Task: estimate the r2SCAN result for Mn4AuAlC2 in P-6m2, #187.
Answer: bandgap calculated with spin–orbit coupling (SOC) 0.00 eV

Task: estimate the r2SCAN+rVV10 result for MgZr4Te8 in C2/m.
Answer: bandgap calculated with spin–orbit coupling (SOC) 0.00 eV

Task: estimate the HSE06 result for Bi25FeO39 in R3, #146.
Answer: bandgap calculated with spin–orbit coupling (SOC) 3.07 eV

Q: What does r2SCAN+rVV10 give for CsCuAmS3 in Cmcm, #63?
A: The bandgap calculated with spin–orbit coupling (SOC) is 0.00 eV.

Task: estimate the r2SCAN result for Pd3Ag5Au2 in P-1, #2.
Answer: bandgap calculated with spin–orbit coupling (SOC) 0.00 eV

Task: estimate the r2SCAN result for Ru3Rh2Pt in C2/m, #12.
Answer: bandgap calculated with spin–orbit coupling (SOC) 0.00 eV

Q: What does r2SCAN give for Ta4WRu in P4/mmm, #123?
A: The bandgap calculated with spin–orbit coupling (SOC) is 0.00 eV.

Q: What does r2SCAN+rVV10 give for RhGeTe4 in Cmc21, #36?
A: The bandgap calculated with spin–orbit coupling (SOC) is 0.00 eV.